OH adsorbed on hydroxylated monoclinic ZrO2(-111), with 2.3 terminal OH, 2.3 bridging OH and 2.3 H2O per nm², coverage 0.75 × 10¹⁴ cm⁻², molecular state; HSE06-D3//r2SCAN+rVV10 (remark: not checked against measurements); Ead (negative values indicate attraction to the surface) -1.15 eV
reconstructed a-SiO2 surface with F, one impact of a neutral 35 eV Ar atom, incident along the normal, aimed at a point 0.1 Å from the highest atom, which is F, on a line that passes 0.10 Å from F 0.8 Å above the top and 1.02 Å from Si 0.4 Å below the top, slab at 0 K, depths below the host's highest atom, negative above it; r2SCAN molecular dynamics (remark: the total energy wasn't well conserved; one trajectory, not a mean; a learned potential made the glass); instantaneous slab kinetic energy (t = 55.7 fs) 22.03 eV; instantaneous slab kinetic energy (t = 81.7 fs) 21.50 eV; instantaneous slab kinetic energy (t = 230.4 fs) 10.06 eV; instantaneous slab kinetic energy (t = 402.4 fs) 7.06 eV; instantaneous slab kinetic energy (t = 588.4 fs) 4.77 eV; instantaneous slab kinetic energy (t = 831.4 fs) 2.91 eV
a-InGaZnO (In:Ga:Zn = 2:1:3), O atom (bonded to 4 Zn; 2.67 Å from the defect) at interstitial H (charge -1; as H on metal; nearest metals Zn at 1.7 Å, Zn at 1.8 Å, Zn at 1.9 Å, Ga at 3.5 Å and In at 3.5 Å); r²SCAN (remark: not checked against measurements; a learned potential made the glass; usually not the lowest form at this charge; includes a lasting rearrangement of the glass; without the cell's charged background, about 0.2 eV higher per unit of positive charge; with the core hole its sign may differ); initial-state O 1s core-level shift (CLS) from the mean O binding energy in the defect-free film -0.14 eV; O 1s binding energy shift in the initial-state approximation, relative to the same atom without the defect 0.17 eV
reaction Ru(C6H6)(chd)* → Ru(cyclo[CH2CHCHCHCHCH])(C6H6)* + H* on Ru(10-15) precovered with 5.9 NH per nm², 1.69 nm² cell, chd: 1,3-cyclohexadiene; rev-vdW-DF2 (remark: this method missed its lab check on clean surfaces' barriers; the barrier may be far too high, as the path may not begin at the reactant's lowest pose; the layer rearranges into a higher form than its reference, and a lower one may exist; the search may have missed a lower arrangement of the layer; DFT didn't follow the whole path); transition-state energy relative to the gas-phase reactant -1.15 eV